{"formula": "dicobalt silicide", "sg": "I4/mcm, No. 140", "xc": "r2SCAN meta-GGA", "rigidity modulus [GPa]": 98, "E [GPa]": 255, "experimental value": "Co2Si (Pnma): Young's modulus 150 GPa"}
{"formula": "osmium monoboride", "sg": "I41md, No. 109", "xc": "r2SCAN meta-GGA", "rigidity modulus [GPa]": 174, "E [GPa]": 451}
{"formula": "Hf3O", "sg": "R-3c", "xc": "r2SCAN meta-GGA", "rigidity modulus [GPa]": 85, "E [GPa]": 217}
{"formula": "Fe4 Ir9 Rh3", "sg": "P-42m, No. 111", "xc": "r2SCAN meta-GGA", "rigidity modulus [GPa]": 157, "E [GPa]": 401}
{"formula": "Ba4 O12 Os3", "sg": "R-3m, No. 166", "xc": "r2SCAN meta-GGA", "rigidity modulus [GPa]": 54, "E [GPa]": 141}
{"formula": "Rh1 Ti2 Zr1", "sg": "Cmcm, No. 63", "xc": "DFT (PBEsol)", "rigidity modulus [GPa]": 26, "E [GPa]": 73}
{"formula": "Cl1 I2 Sb1", "sg": "Pnma, No. 62", "xc": "r²SCAN+rVV10", "rigidity modulus [GPa]": 7, "E [GPa]": 16}
{"formula": "CuHgF7", "sg": "P-1", "xc": "r2SCAN meta-GGA", "rigidity modulus [GPa]": 11, "E [GPa]": 28}